| Compound | Case | Method | Remark | r(C-H) [Å] | r(C-C) [Å] | r(C-S) [Å] | Height above the topmost non-hydrogen atom of the adsorbate-free surface [Å] |
|---|---|---|---|---|---|---|---|
| dried amorphous SiO2, with strained, exposed Si and 1.4 free OH per nm² | C atom (bonded to 2 H, C and S) of intact adsorbed HexSH, coverage 0.69 per nm² | r2SCAN+rVV10 | one small patch, and a learned potential made the glass; the surface is metastable, as it has a lower form | 1.09 | 1.52 | 1.83 | 0.7 |